First-principles data

| formula | case | theory | remark | result |
|---|---|---|---|---|
| gallium(III) phosphide (GaP) | Cd–Te defect pair (Cd_Ga–Te_P), charge 0, atom: Te with 3 Ga at 2.60 Å and 1 Cd at 2.78 Å, part of the defect | r2SCAN ΔSCF | such values missed their lab check, which had only other elements; one k-point can split like atoms by about 0.3 eV | Te 3d XPS chemical shift vs. Te on the P site (q = +1) -0.58 eV; Te 3d initial-state CLS vs. Te_P (q = +1) -0.61 eV; final-state component of the Te 3d CLS (vs. Te_P with q = +1) 0.03 eV |
| cadmium(II) telluride (CdTe) | tellurium divacancy (V_Te–V_Te), charge +2, atom: Te with 4 Cd at 2.78 to 2.92 Å, 4.6 Å from the defect | r2SCAN ΔSCF | such values missed their lab check, which had only other elements | change in tellurium 3d binding energy from its perfect-crystal value 0.76 eV; initial-state component of the tellurium 3d XPS chemical shift, referenced to the defect-free host 0.76 eV; ΔEB(Te 3d) due to final-state effects (vs. the pristine host) 0.00 eV |